Computed values

Pt2GeSi (space group Pmn21) by DFT-r2SCAN => density of states within about 0.4 eV of the Fermi level 0.239 states/eV per atom
Fe (space group Fm-3m) by MS2 (remark: doubtful) => density of states within about 0.4 eV of the Fermi level 1.510 states/eV per atom
BaAl₂ (space group Fd3̄m, #227) by DFT-PBEsol => density of states within about 0.4 eV of the Fermi level 0.494 states/eV per atom
Ta₂TiC₃ (space group P3̄m1, #164), P_{C} (next to 3 Ta and 3 Ti), 1 in every 12 substituted by DFT (LDA) => density of states within about 0.4 eV of the Fermi level 0.339 states/eV per atom
Li₁₅Si₄ (space group I4̄3d, #220) by WC (remark: doubtful) => density of states within about 0.4 eV of the Fermi level 0.244 states/eV per atom
Cr₃Ga (space group Pm3̄n, #223), Ge_{Ga}, 1 in every 8 substituted by PW91 => density of states within about 0.4 eV of the Fermi level 0.670 states/eV per atom
CaCu5-type LaCu5 (space group P6/mmm) by rev-vdW-DF2 => density of states within about 0.4 eV of the Fermi level 0.614 states/eV per atom
Fe3CoNi4B4 (space group Amm2) by DFT-r2SCAN => density of states within about 0.4 eV of the Fermi level 0.584 states/eV per atom, spin polarisation near the Fermi level -42.47 %, largest spin moment on one atom 2.598 μB, energy of mixing from FeNiB and CoNiB in the Fmmm structure -10.04 meV/atom
HfTi₅N₆ (space group P2/m, #10), W_{Ti} (site 3 of 3), 20% W doping by DFT-PBEsol => density of states within about 0.4 eV of the Fermi level 0.388 states/eV per atom
CoAl (space group C2/m, #12), neutral Al_{Co}, 36 atoms/cell by DFT-r2SCAN => density of states within about 0.4 eV of the Fermi level 0.538 states/eV per atom, spin polarisation near the Fermi level -27.05 %, net spin moment of the cell 11.1 μB, largest spin moment on one atom 0.925 μB
CaMg₁₄Nb (space group P6̄m2, #187), neutral Caᵢ, 48 atoms/cell by DFT (LDA) => density of states within about 0.4 eV of the Fermi level 0.599 states/eV per atom
L12 ScAl₃, neutral V_{Sc}, 32 atoms/cell by DFT (LDA) => density of states within about 0.4 eV of the Fermi level 0.335 states/eV per atom
Sn₃CGe₂ (space group P3m1, #156), neutral V_{Ge} (site 2 of 2), 24 atoms/cell by DFT-PBEsol => density of states within about 0.4 eV of the Fermi level 0.314 states/eV per atom
PdSe₂ (space group Pa3̄, #205), Te_{Se}, 1 in every 16 substituted by BLYP => density of states within about 0.4 eV of the Fermi level 0.567 states/eV per atom
TaGe2 (space group P6222) by DFT (LDA) => density of states within about 0.4 eV of the Fermi level 0.329 states/eV per atom
MgIn₃ (space group Pm3̄m, #221), Cd_{Mg}, 1 in every 8 substituted by DFT-PBE (remark: doubtful) => density of states within about 0.4 eV of the Fermi level 0.424 states/eV per atom
tetragonal WSi₂, Ti_{W}, +2% (001) epitaxial strain, dopant fraction 1/9 by DFT-PBE => density of states within about 0.4 eV of the Fermi level 0.213 states/eV per atom
Fe6PtNi (space group P4/mmm), neutral Pt-on-Ni antisite, 32-atom cell by DFT-PBEsol => density of states within about 0.4 eV of the Fermi level 1.006 states/eV per atom, spin polarisation near the Fermi level -43.58 %, net spin moment of the cell 67.92 μB, largest spin moment on one atom 2.700 μB
NaAu2 (space group Fd-3m) by RPBE => density of states within about 0.4 eV of the Fermi level 0.257 states/eV per atom
CuAu₇ (space group Fm3̄m, #225) by optB88-vdW => density of states within about 0.4 eV of the Fermi level 0.308 states/eV per atom
TiNiSi₂ (space group P4/mmm, #123), Pd_{Ni}, 1 in every 8 substituted by r2SCAN+rVV10 => density of states within about 0.4 eV of the Fermi level 0.482 states/eV per atom
HfTaS3Se (space group P3m1) by rev-vdW-DF2 => density of states within about 0.4 eV of the Fermi level 0.318 states/eV per atom
HfFeGe (space group P31m), neutral Ge vacancy (next to 6 Fe and 3 Hf), 27-atom cell by DFT-PBEsol => density of states within about 0.4 eV of the Fermi level 0.714 states/eV per atom, spin polarisation near the Fermi level -15.54 %, net spin moment of the cell 3.268 μB, largest spin moment on one atom 1.168 μB
ordered Sn₀.₂₅Ge₀.₃₇₅Si₀.₃₇₅ (space group P3m1, #156) by DFT-PBE => density of states within about 0.4 eV of the Fermi level 0.070 states/eV per atom
Hf₂ZrC₃ (space group P2/m, #10), B_{C} (site 1 of 4), 16.7% B doping by rSCAN => density of states within about 0.4 eV of the Fermi level 0.214 states/eV per atom
Zr5C3Si2 (space group C2/m), Al substituting for Si, 1 in 6 by DFT (LDA) => density of states within about 0.4 eV of the Fermi level 0.291 states/eV per atom
Ti4NbN5 (space group R-3m), neutral Ti-on-Nb antisite, 40-atom cell by DFT-r2SCAN => density of states within about 0.4 eV of the Fermi level 0.412 states/eV per atom
LaSb2As3 (space group P-6m2), neutral H interstitial, 24-atom cell by DFT-PBE => density of states within about 0.4 eV of the Fermi level 0.358 states/eV per atom
TaMoS4 (space group P-6m2) by DFT-PBE => density of states within about 0.4 eV of the Fermi level 0.329 states/eV per atom
Hf₂CSn MAX phase by DFT-r2SCAN => density of states within about 0.4 eV of the Fermi level 0.331 states/eV per atom
SnSiTe (space group P4/nmm, #129), P_{Te}, 1 in every 8 substituted by r2SCAN+rVV10 => density of states within about 0.4 eV of the Fermi level 0.375 states/eV per atom
ZrTi3Si4 (space group Pm), under -2.4% of biaxial strain in the (100) plane (on the ordered crystal's own axes) by r2SCAN+D3(BJ) => density of states within about 0.4 eV of the Fermi level 0.344 states/eV per atom